Simulation summary

compound; space group; case; theory; remark; g(E_F), electronic density of states per atom at the Fermi level [states/(eV atom)]
Ni3Al; Pm-3m, No. 221; Ni randomly substituted for Al, 12.0 per 100 lattice sites, or 48% of the Al sites, begun with parallel moments; PBEsol; any ferromagnetism of this host is weak, and may not be real; 1.4